We ran PBEsol on a PtNiGe₂(010) slab [P2₁/c, monoclinic] (14.8 Å film) and found that its density of states within about 0.2 eV of the Fermi level is 0.391 states/eV per atom.
When PtGe₂ [Pnnm, orthorhombic] is calculated with PBEsol, the density of states within about 0.2 eV of the Fermi level is 0.372 states/eV per atom.
When an AuGe₂(311) slab [Fm3̄m, cubic] (5.6 Å film) is calculated with LDA, the density of states within about 0.2 eV of the Fermi level is 0.413 states/eV per atom.
We ran LDA on a sheet of Hf2ZrS5Te [Cm] (1 layer) and found that its density of states within about 0.2 eV of the Fermi level is 0.122 states/eV per atom.
When a Pd₂GeSi(010) slab [P2₁/m, monoclinic] (7.0 Å film) is calculated with PBEsol (remark: doubtful), the density of states within about 0.2 eV of the Fermi level is 0.404 states/eV per atom.
We ran optB88-vdW on a (001) film of HfNi (about 8 Å thick, with Zr for the outermost Hf) and found that its density of states within about 0.2 eV of the Fermi level is 0.823 states/eV per atom.
We ran PBE on a Heusler LiAg₂Sn(110) slab [Fm3̄m, cubic] (4.6 Å film) and found that its density of states within about 0.2 eV of the Fermi level is 0.342 states/eV per atom.
We ran AM05 on a RuNiSi₂(110) slab [P4/mmm, tetragonal] (8.2 Å film) and found that its density of states within about 0.2 eV of the Fermi level is 0.565 states/eV per atom.
We ran LDA on a Ca₂Au₂Pb(100) slab [P4/mbm, tetragonal] (3.9 Å film) (remark: doubtful) and found that its density of states within about 0.2 eV of the Fermi level is 0.589 states/eV per atom.
We ran WC on a ZrTiNbN₃(010) slab [Imm2, orthorhombic] (6.6 Å film) and found that its density of states within about 0.2 eV of the Fermi level is 0.358 states/eV per atom.
We ran r2SCAN on a (112̄0) thin film of CaSi₂ (about 8 Å thick) and found that its density of states within about 0.2 eV of the Fermi level is 0.301 states/eV per atom.
When a NiAs₂(111) slab [Fm3̄m, cubic] (10.2 Å film) is calculated with LDA, the density of states within about 0.2 eV of the Fermi level is 0.440 states/eV per atom.